Calculated properties

Task: estimate the r2SCAN-D4//ωB97X-D3(BJ) (ωB97X-V for some structures) result for the pre-reaction complex of the gas-phase ligand exchange WH₃(O)F + AlH₃ → WH₄(O) + AlH₂F (2S+1 = 1) (remark: not checked against measurements).
Answer: relative enthalpy ΔH at 298 K (isolated reactants taken as zero) -139.4 kJ/mol

Q: What does PBE0-D3(BJ)//ωB97X-D3(BJ) give for the reactant complex for abstraction by H from Nb(N(CH₃)₂)5 in the gas phase, yielding Nb(CH₃NCH₂)(N(CH₃)₂)4 and H₂ (doublet spin state) (remark: not checked against measurements)?
A: The relative enthalpy ΔH at 298 K (isolated reactants taken as zero) is -54.0 kJ/mol.

Task: estimate the r2SCAN-D4//ωB97X-D3(BJ) result for an intermediate of the gas-phase ligand exchange W((CH3)3CN)2(N(CH3)2)2 + AlH3 → WH((CH3)3CN)2(N(CH3)2) + AlH2(N(CH3)2) (singlet state, old and new bonds both present) (remark: not checked against measurements).
Answer: relative enthalpy ΔH at 298 K (isolated reactants taken as zero) -137.0 kJ/mol

Task: estimate the PBE0-D3(BJ)//ωB97X-D3(BJ) result for the reactant-complex minimum on the gas-phase potential energy surface for the protolysis RuF₅ + CH₃CH(CH₃)OH → Ru(CH₃CH(CH₃)O)F₄ + HF (total spin 3/2) (remark: not checked against measurements).
Answer: relative enthalpy ΔH at 298 K (isolated reactants taken as zero) -166.1 kJ/mol

Q: What does ωB97M-V//ωB97X-D3(BJ) give for the product complex of the gas-phase protolysis RuCp2 + CH3C(O)OH → Ru(CH3C(O)O)Cp + CpH (2S+1 = 1) (remark: not checked against measurements)?
A: The relative enthalpy ΔH at 298 K (isolated reactants taken as zero) is 92.5 kJ/mol.

Task: estimate the r2SCAN-D4//ωB97X-D3(BJ) result for an intermediate in the gas-phase ligand-exchange reaction GaH(CH₃)₂ + AlH₃ → GaH₂(CH₃) + AlH₂(CH₃) (singlet state, old and new bonds both present) (remark: not checked against measurements).
Answer: relative enthalpy ΔH at 298 K (isolated reactants taken as zero) -115.3 kJ/mol

Q: What does r2SCAN-D4//ωB97X-D3(BJ) give for the pre-reaction complex of the gas-phase ligand exchange MoH(O)₂Br + BH₃ → MoH₂(O)₂ + BH₂Br (2S+1 = 1) (remark: not checked against measurements)?
A: The relative enthalpy ΔH at 298 K (isolated reactants taken as zero) is -151.4 kJ/mol.

Q: What does PW6B95-D3(BJ)//ωB97X-D3(BJ) give for the pre-reaction complex of the gas-phase ligand exchange MoO(CH₃)₃Cl + Al(CH₃)₃ → MoO(CH₃)₄ + Al(CH₃)₂Cl (2S+1 = 1) (remark: not checked against measurements)?
A: The relative enthalpy ΔH at 298 K (isolated reactants taken as zero) is -60.3 kJ/mol.

Q: What does PW6B95-D3(BJ)//ωB97X-D3(BJ) give for the precursor complex for gas-phase protolysis, Hf(N(CH₃)₂)4 + HCOOH → Hf(N(CH₃)₂)3(HCOO) + HN(CH₃)₂ (2S+1 = 1) (remark: not checked against measurements)?
A: The relative enthalpy ΔH at 298 K (isolated reactants taken as zero) is -42.3 kJ/mol.

Task: estimate the ωB97M-V//ωB97X-D3(BJ) result for the post-reaction complex of the gas-phase protolysis Ta(CH₃O)₅ + HCOOH → Ta(CH₃O)₄(HCOO) + CH₃OH (2S+1 = 1) (remark: not checked against measurements).
Answer: relative enthalpy ΔH at 298 K (isolated reactants taken as zero) -113.3 kJ/mol

Task: estimate the PBE0-D3(BJ)//ωB97X-D3(BJ) result for the exit-channel complex of the gas-phase WBr₅ + GeH₄ → WHBr₄ + GeH₃Br ligand exchange (doublet spin state) (remark: not checked against measurements; strong spin-orbit coupling is left out).
Answer: relative enthalpy ΔH at 298 K (isolated reactants taken as zero) -22.1 kJ/mol

Q: What does PBE0-D3(BJ)//ωB97X-D3(BJ) give for the pre-reactive complex for the protonolysis reaction MoO₂(OH)Br + H₂O → MoO₂(OH)₂ + HBr in the gas phase (2S+1 = 1) (remark: not checked against measurements)?
A: The relative enthalpy ΔH at 298 K (isolated reactants taken as zero) is -35.7 kJ/mol.